formula, case, theory, remark, energy of the 0/-1 transition level relative to the valence-band edge of Si0.75Ge0.25 [eV]
"Si dangling bond (backed by one Ge, one O and one Si) with added O near the interface of HfO2/SiO2 on Si0.75Ge0.25(001) strained to Si", "0.6 Å into the Si0.75Ge0.25 from interface 1, the upper (001) face of Si0.75Ge0.25 against SiO2", HISS, one site in one model; one charge is only metastable; a lower structure may be missing; the passivant also bonds to other atoms; the same calculation in HSE06 missed its lab check, -0.29
"interstitial hydrogen near the SiO2-on-Si0.75Ge0.25(110) interface, Si0.75Ge0.25 strained to Si", "0.1 Å into the Si0.75Ge0.25 from interface 2, bonded to 2 Si at charge +1, bonded to 1 Si at charge -1", DFT (r2SCAN), one site in one model; a metastable level in HSE06; the same calculation in HSE06 missed its lab check, 0.07